DFT results

| compound | symmetry | system | method | remark | result |
|---|---|---|---|---|---|
| cubic spinel cadmium indate | - | neutral Cd-site vacancy, 28-site supercell | revPBE+D3(BJ) | - | calculated largest energy gap near the Fermi level 1.146 eV; calculated highest occupied to lowest unoccupied eigenvalue gap 0.000 eV |
| W₂Mo₂Se₇Te | Pm, #6 | neutral Se on the W site (next to 5 Se and 1 Te), 24-atom supercell, referenced to the pure elements | PET-OMat-S (machine-learned potential) | doubtful: it includes the strain energy of another functional's geometry | E_form 4.17 eV |
| NiCu₅(100) surface | C2/m, #12 | t_film = 12.2 Å | SevenNet-l3i5 (machine-learned potential) | - | surface energy 1.24 J/m^2 |
| In₄P₂AsBi | P1, #1 | - | PET-OMat-S (machine-learned potential) | - | average volume per atom 30.4 Å³/atom |
| MnPdGe(101̄0) surface | P6̄2m, #189 | t_film = 4.1 Å | r²SCAN | - | DOS within ~0.2 eV of E_F 0.406 states/eV per atom; spin polarization near the Fermi level -6.08 %; maximum atom-resolved spin moment 4.055 μB |
| ordered In₀.₅Ga₀.₅Se | Cm, #8 | - | HSE06@PBE | - | calculated bandgap 1.16 eV |
| Al4As3P | P-43m | - | GFN1-xTB (tight binding) | - | polycrystalline shear modulus in the Voigt-Reuss-Hill approximation 30.47 GPa; E_Hill 79.69 GPa; highest zone-center phonon frequency of the computed cell 386.6 cm^-1; ΔH_mix relative to AlAs (F4̄3m) and AlP (F4̄3m) -20.06 meV atom⁻¹; isotropic Poisson ratio (VRH) 0.308; Vickers hardness (empirical model) 4.600 GPa |
| Hf2ZrWC4 | C2/m | (010) surface, 8.0 Å film | GGA-PBEsol | - | mean nearest-neighbour (NN) spacing 2.143 Å; separation of the film's two opposite outermost atomic planes 6.520 Å; closest atom–atom distance 2.022 Å |